The (110) surface of Co2PdNi2 (I4/mmm) (5.4 Å film) was studied in DFT-PBEsol, where its computed electronic band gap equals 0.00 eV.

Within DFT-PBEsol, Cs2MnCl4Br2 (I4/mmm) is found to have a computed electronic band gap of 0.91 eV.

The (100) surface plane of LaPd7As2 (I4/mmm) (8.3 Å thick) was studied in HISS, where its computed electronic band gap equals 0.00 eV.

Within DFT-HSE06, a slab cut parallel to the (110) plane of Pb3S2I2 (slab thickness of about 12 Å, surface indexed in the ordered cell) is found to have a computed electronic band gap of 2.34 eV.

Within GAM, the (110) surface of VNiGe (Pnma) (9.3 Å film) is found to have a computed electronic band gap of 0.00 eV.

The (100) surface plane of TaIr2Cu (I4/mmm) (5.9 Å thick) was studied in DFT-HSE06, where its computed electronic band gap equals 0.00 eV.

Within DFT-HSE06, the (11-20) surface plane of TiNbMo (P3m1) (11.2 Å thick) is found to have a computed electronic band gap of 0.00 eV.

MgSbSe2I (C2/m) was studied in GW (G0W0 from PBEsol), where its computed electronic band gap equals 1.98 eV.

The (101) surface plane of Co2ZnAl3 (P4/mmm) (8.2 Å thick) was studied in DFT-r2SCAN, where its computed electronic band gap equals 0.00 eV.

Within HISS, the (10-10) surface of VIrGa (P-62m) (18.6 Å film) is found to have a computed electronic band gap of 0.00 eV.

Rh2NiAl3 (P2/m) was studied in DFT-r2SCAN, where its computed electronic band gap equals 0.00 eV.

Within HSE12s, the (100) surface plane of CsK2Au2 (Cmc21) (7.7 Å thick) is found to have a computed electronic band gap of 0.00 eV.